In-Zn-O in the amorphous phase (In:Zn at. ratio 1:3), Zn atom (bonded to 4 O; 2.48 Å from the defect) at interstitial H (charge -1; as a hydroxyl; nearest metals Zn at 2.5 Å, In at 2.5 Å, Zn at 2.6 Å, In at 2.7 Å and Zn at 2.7 Å) by LAK on r2SCAN geometries (remark: such values missed their lab check; a learned potential made the glass; it may ionize in a larger cell; metals trap two of the electrons, and in HSE06 such forms are almost never as stable as charge +1) → ⁶⁷Zn NMR quadrupolar coupling parameter C_Q -29.0 MHz
In-Zn-O in the amorphous phase (In:Zn at. ratio 1:2), Zn atom (bonded to 4 O at 1.94 to 2.17 Å), defect-free, quenched sample 3 by r2SCAN with semicore states (remark: such values missed their lab check; a learned potential made the glass) → ⁶⁷Zn NMR quadrupolar coupling parameter C_Q 22.9 MHz
Ga-Zn-O in the amorphous phase (Ga:Zn at. ratio 1:2), Zn atom (bonded to 3 O at 1.85 to 2.00 Å), defect-free, quenched sample 4 by LAK on r2SCAN geometries (remark: such values missed their lab check; a learned potential made the glass) → ⁶⁷Zn NMR quadrupolar coupling parameter C_Q 51.5 MHz
a-In–Ga–Zn–O with cation ratio In:Ga:Zn = 1:2:1, Zn atom (with a share of the trapped electrons; neighbours O at 1.92, 2.07 and 2.34 Å; nearest metal In at 2.53 Å; 4.04 Å from the defect) at interstitial H (charge -1; as a hydroxyl; nearest metals Zn at 2.3 Å, Zn at 2.4 Å, Ga at 2.6 Å, Zn at 2.8 Å and Ga at 3.1 Å) by LAK on r2SCAN geometries (remark: such values missed their lab check; a learned potential made the glass; metals trap two of the electrons, and in HSE06 such forms are almost never as stable as charge +1) → ⁶⁷Zn NMR quadrupolar coupling parameter C_Q 30.9 MHz, quadrupolar asymmetry 0.85
In-Zn-O in the amorphous phase (In:Zn at. ratio 1:1), Zn atom (bonded to 4 O and 1 H; to 4 O without the defect; 1.83 Å from the defect) at interstitial H (charge -1; as H on metal; nearest metals Zn at 1.7 Å, Zn at 1.8 Å, Zn at 2.8 Å, Zn at 3.1 Å and In at 3.5 Å) by HSE06 on r2SCAN geometries (remark: such values missed their lab check; a learned potential made the glass; usually not the lowest form at this charge) → ⁶⁷Zn NMR quadrupolar coupling parameter C_Q -5.2 MHz
In-Zn-O in the amorphous phase (In:Zn at. ratio 1:5), Zn atom (bonded to 4 O; 1.92 Å from the defect) at an O vacancy (charge 0; the missing O was bonded to 2 In and 2 Zn; nearest metals In at 1.7 Å, Zn at 1.9 Å, Zn at 2.1 Å, In at 2.9 Å and Zn at 3.2 Å) by r2SCAN (remark: such values missed their lab check; a learned potential made the glass; it may ionize in a larger cell) → ⁶⁷Zn NMR quadrupolar coupling parameter C_Q 21.9 MHz, quadrupolar asymmetry 0.13
Ga-Zn-O in the amorphous phase (Ga:Zn at. ratio 1:1), Zn atom (bonded to 4 O at 1.90 to 1.99 Å), defect-free, quenched sample 6 by r2SCAN with semicore states (remark: such values missed their lab check; a learned potential made the glass) → ⁶⁷Zn NMR quadrupolar coupling parameter C_Q -9.9 MHz
a-In–Ga–Zn–O with cation ratio In:Ga:Zn = 1:3:6, Zn atom (bonded to 5 O; 3.50 Å from the defect) at an O vacancy with one H 2.9 Å away (charge -1; as H on metal; the missing O was bonded to 1 Ga and 2 Zn; the metals nearest to the vacant site are Ga at 1.5 Å, Zn at 1.7 Å, Zn at 1.8 Å, Zn at 2.7 Å and Ga at 3.3 Å) by LAK on r2SCAN geometries (remark: such values missed their lab check; a learned potential made the glass; metals trap two of the electrons, and in HSE06 such forms are almost never as stable as charge +1; the sign means little, as η is near 1) → ⁶⁷Zn NMR quadrupolar coupling parameter C_Q 13.6 MHz
Ga-Zn-O in the amorphous phase (Ga:Zn at. ratio 1:5), Zn atom (bonded to 4 O at 1.94 to 2.23 Å), defect-free, quenched sample 3 by r2SCAN with semicore states (remark: such values missed their lab check; a learned potential made the glass) → ⁶⁷Zn NMR quadrupolar coupling parameter C_Q 22.2 MHz
a-In–Ga–Zn–O with cation ratio In:Ga:Zn = 2:1:2, Zn atom (bonded to 4 O; 3.74 Å from the defect) at an O vacancy with one H 2.2 Å away (charge -1; as H on metal; the missing O was bonded to 3 In and 1 Ga; the metals nearest to the vacant site are Ga at 1.6 Å, In at 2.2 Å, In at 2.5 Å, In at 2.5 Å and Ga at 3.4 Å) by r2SCAN (remark: such values missed their lab check; a learned potential made the glass; it may ionize in a larger cell; metals trap two of the electrons, and in HSE06 such forms are almost never as stable as charge +1) → ⁶⁷Zn NMR quadrupolar coupling parameter C_Q 16.2 MHz, quadrupolar asymmetry 0.50
a-In–Ga–Zn–O with cation ratio In:Ga:Zn = 1:1:2, Zn atom (bonded to 3 O and 1 H; to 4 O without the defect; 1.69 Å from the defect) at an O vacancy with one H 2.1 Å away (charge -1; as H on metal; the missing O was bonded to 1 Ga and 3 Zn; the metals nearest to the vacant site are Ga at 1.5 Å, Zn at 1.7 Å, Zn at 1.8 Å, Zn at 2.0 Å and Zn at 3.3 Å) by r2SCAN (remark: such values missed their lab check; a learned potential made the glass; it may ionize in a larger cell; metals trap two of the electrons, and in HSE06 such forms are almost never as stable as charge +1) → ⁶⁷Zn NMR quadrupolar coupling parameter C_Q -10.4 MHz, quadrupolar asymmetry 0.60
a-In–Ga–Zn–O with cation ratio In:Ga:Zn = 1:4:1, Zn atom (bonded to 5 O; to 4 O without the defect; 2.47 Å from the defect) at interstitial H (charge -1; as a hydroxyl; nearest metals Ga at 2.5 Å, Zn at 2.5 Å, Ga at 2.5 Å, Ga at 2.5 Å and Ga at 2.7 Å) by LAK on r2SCAN geometries (remark: such values missed their lab check; a learned potential made the glass; metals trap two of the electrons, and in HSE06 such forms are almost never as stable as charge +1; includes a lasting rearrangement of the glass) → ⁶⁷Zn NMR quadrupolar coupling parameter C_Q -15.2 MHz
a-In–Ga–Zn–O with cation ratio In:Ga:Zn = 5:1:6, Zn atom (bonded to 4 O; 3.32 Å from the defect) at an O vacancy (charge 0; the missing O was bonded to 2 In and 2 Zn; nearest metals In at 1.6 Å, In at 1.9 Å, Zn at 2.3 Å, Zn at 2.7 Å and Zn at 2.9 Å) by HSE06 on r2SCAN geometries (remark: such values missed their lab check; a learned potential made the glass) → ⁶⁷Zn NMR quadrupolar coupling parameter C_Q -19.6 MHz
amorphous In-Ga-Zn oxide (In:Ga:Zn = 2:1:3), Zn atom (bonded to 4 O; 3.85 Å from the defect) at an O vacancy holding two H (charge +2; as one H on metal and a hydroxyl; the missing O was bonded to 1 Ga and 3 Zn; nearest metals Zn at 1.9 Å, Zn at 2.0 Å, Zn at 2.3 Å, Ga at 3.1 Å and Zn at 3.4 Å) by r2SCAN (remark: such values missed their lab check; a learned potential made the glass) → ⁶⁷Zn NMR quadrupolar coupling parameter C_Q 30.9 MHz, quadrupolar asymmetry 0.31
Ga-Zn-O in the amorphous phase (Ga:Zn at. ratio 5:1), Zn atom (bonded to 5 O; 3.67 Å from the defect) at interstitial H (charge +1; as a hydroxyl; nearest metals Ga at 2.4 Å, Ga at 2.5 Å, Ga at 2.7 Å, Ga at 3.1 Å and Ga at 3.4 Å) by HSE06 on r2SCAN geometries (remark: such values missed their lab check; a learned potential made the glass; includes a lasting rearrangement of the glass) → ⁶⁷Zn NMR quadrupolar coupling parameter C_Q 34.8 MHz
amorphous In-Zn oxide (In:Zn = 2:1), Zn atom (bonded to 4 O; 3.65 Å from the defect) at an O vacancy holding one H (charge +1; as H on metal; the missing O was bonded to 3 In; nearest metals In at 1.7 Å, In at 2.0 Å, In at 3.3 Å, Zn at 3.5 Å and In at 3.6 Å) by LAK on r2SCAN geometries (remark: such values missed their lab check; a learned potential made the glass; includes a lasting rearrangement of the glass) → ⁶⁷Zn NMR quadrupolar coupling parameter C_Q 21.7 MHz
amorphous InGaZnO4 of low density (5.53 g/cm³), Zn atom (bonded to 4 O; 3.77 Å from the defect) at interstitial H (charge +1; as a hydroxyl; nearest metals Ga at 2.3 Å, Zn at 2.4 Å, Zn at 2.5 Å, Zn at 2.5 Å and Ga at 2.9 Å) by HSE06 on r2SCAN geometries (remark: such values missed their lab check; a learned potential made the glass; the sign means little, as η is near 1) → ⁶⁷Zn NMR quadrupolar coupling parameter C_Q -29.6 MHz
amorphous Ga-Zn oxide (Ga:Zn = 2:1), Zn atom (bonded to 4 O at 1.92 to 2.05 Å), defect-free, quenched sample 4 by LAK on r2SCAN geometries (remark: such values missed their lab check; a learned potential made the glass) → ⁶⁷Zn NMR quadrupolar coupling parameter C_Q -10.3 MHz
In-Zn-O in the amorphous phase (In:Zn at. ratio 5:1), Zn atom (bonded to 4 O; 3.82 Å from the defect) at an O vacancy holding one H (charge -1; as H on metal; the missing O was bonded to 3 In; nearest metals In at 1.8 Å, In at 2.1 Å, In at 2.4 Å, In at 3.4 Å and In at 3.6 Å) by r2SCAN (remark: such values missed their lab check; a learned potential made the glass; it may ionize in a larger cell; metals trap two of the electrons, and in HSE06 such forms are almost never as stable as charge +1) → ⁶⁷Zn NMR quadrupolar coupling parameter C_Q -19.5 MHz, quadrupolar asymmetry 0.84
a-In–Ga–Zn–O with cation ratio In:Ga:Zn = 2:3:1, Zn atom (bonded to 4 O; 3.42 Å from the defect) at interstitial H (charge -1; as a hydroxyl; nearest metals Zn at 2.4 Å, In at 2.5 Å, In at 2.5 Å, Ga at 2.7 Å and Ga at 2.7 Å) by HSE06 on r2SCAN geometries (remark: such values missed their lab check; a learned potential made the glass; metals trap two of the electrons, and in HSE06 such forms are almost never as stable as charge +1; the sign means little, as η is near 1) → ⁶⁷Zn NMR quadrupolar coupling parameter C_Q -9.1 MHz